Crystal; Case; Method; Remark; Result
suspended 6-cation-layer-thick TiO2 membrane cut parallel to the (001) plane of anatase (I41/amd); 2×2 cell, with 1 H2O taken up on each face per 57 Å² cell; r²SCAN+rVV10; not checked against measurements; "spacing between cation layers 1 and 2 (counted from the surface, mean of both faces) 2.362 Å; spacing between cation layers 2 and 3 (counted from the surface, mean of both faces) 2.388 Å; spacing between cation layers 3 and 4 (counted from the surface, mean of both faces) 2.383 Å"
α-cristobalite SiO2(101) with 4.9 F per nm²; etch step (*O)3SiF + HF(g) + H2O(g) → (*O)2SiF2 + *OH + H2O(g) (HF breaking the Si-O back bond, with H2O as the proton's relay), 1.63 nm² cell; RPBE//r²SCAN+rVV10; not checked against measurements; "co-adsorption energy of both molecules before reaction (negative if bound) -0.31 eV; reaction energy (from the separated reactants to the separated products) 0.67 eV; reaction energy (from the separated reactants to the separated products, at the best site found) -0.03 eV; reaction energy (from the separated reactants to the adsorbed products, before desorption) 0.41 eV"
an interstitial N2 molecule in amorphous In-Ga-Zn oxide (In:Ga:Zn = 2:3:1); at a site beside a void where it rests at charge 0 as an N2 molecule, with N bonded to no metal, and N bonded to no metal, Fermi level at the conduction band minimum, against N2 gas; HISS; "a learned potential made the glass; not checked against measurements; without dispersion; one site in one model"; formation energy (charge 0) 1.68 eV
a-Si3N4 with an areal density of 4.3 per nm² for NH2 and 4.3 per nm² for NH; "reaction RuO4 → RuO4* (in which the surface's Si-N bond parts) at a full inhibitor layer of CF3COOH (bound by CF3COOH + NH2* → C2O2F3* + NH3; 3.4 per nm²), less one molecule per cell,, 1.16 nm² cell, gas at 10 Pa"; transition-state theory on optB88-vdW//r²SCAN+rVV10; "not checked against measurements; a lower path may exist; a structure isn't fully relaxed; from a constrained structure, not a true saddle; its edge-sharing tetrahedra may be unusually reactive; one patch of a glass that a learned potential made; the final products' energy is unknown; the slab has a lower form; with estimated vibrations"; "log10 of the net rate per site in s⁻¹, ignoring competing reactions (150 °C) -49.2; log10 of the net rate per site in s⁻¹, ignoring competing reactions (250 °C) -39.7; log10 of the net rate per site in s⁻¹, ignoring competing reactions (350 °C) -33.1"